{"compound": "orthorhombic tridymite (SiO2)", "space_group": "C2221, no. 20", "system": "gallium at the silicon position, 25% Ga", "method": "rSCAN", "net magnetic moment of the simulation cell (spin only) [Bohr magnetons]": 1, "largest on-site spin moment [Bohr magnetons]": 0.304}